DFT results

NaMgBN2 in I-4m2 was studied in SevenNet-l3i5 (machine-learned potential), where its E<sub>f</sub> equals -0.74 eV/atom. Within SevenNet-l3i5 (machine-learned potential), TiZrInGa in P4mm (remark: doubtful: it relaxed to a cell whose proportions differ from the given one's by over 8%) is found to have an E<sub>f</sub> of -0.38 eV/atom.